First-principles data

W in Pm-3n, interstitial B, under 1 bar each of B2H6 and H2, if no compound forms | r²SCAN+rVV10 on rescaled r²SCAN geometries (remark: the same calculation in r2SCAN missed its lab check on heats of solution) | log10 of the boron solubility (atoms per host atom) at 100 °C: -18.2 | log10 of the boron solubility (atoms per host atom) at 400 °C: -7.6 | log10 of the boron solubility (atoms per host atom) at 800 °C: -2.5
Fe in Im-3m, B trapped at a vacancy, ferromagnetic, vacancies in equilibrium, under 1 bar each of B2H6 and H2, if no compound forms | r²SCAN on rescaled RPBE geometries (remark: not checked against measurements; this functional tends to overestimate metals' moments) | log10 of the boron solubility (atoms per host atom) at 100 °C: -2.0
Ta in Im-3m, B trapped at a vacancy, vacancies in equilibrium, under 1 bar each of B2H6 and H2, if no compound forms | r²SCAN+rVV10 on rescaled r²SCAN geometries (remark: not checked against measurements) | log10 of the boron solubility (atoms per host atom) at 100 °C: -15.4 | log10 of the boron solubility (atoms per host atom) at 400 °C: -5.4